DFT results

crystal  case  functional  remark  initial-state Zn 1s core-level shift (CLS) from the mean Zn binding energy in the defect-free film [eV]  initial-state chemical shift of the Zn 1s XPS binding energy from the same atom's defect-free value [eV]
amorphous InGaZnO4 generated with a cooling rate of 3 K/ps  Zn atom (bonded to 4 O; 3.99 Å from the defect) at an O vacancy (charge +2; the missing O was bonded to 2 In and 2 Ga; nearest metals Ga at 2.0 Å, Ga at 2.3 Å, In at 2.5 Å, In at 2.5 Å and Ga at 3.0 Å)  r2SCAN  not checked against measurements; a learned potential made the glass; without the cell's charged background, about 0.2 eV higher per unit of positive charge; with the core hole its sign may differ  0.15  0.27